Calculated properties

* elementary step HCOOH* → HCO* + OH* on the Rh(111) surface precovered by acetylacetonate (1.3 per nm²), 1.57 nm² cell, acac: acetylacetonate: harmonic transition-state theory on rev-vdW-DF2 (remark: this method missed its lab check on clean surfaces' barriers; the barrier may be too high, as the path starts above the reactants' lowest state; any barrier to entering the layer is left out) log10 of the reaction probability per collision from the gas (300 °C, if the layer doesn't block it) -2.2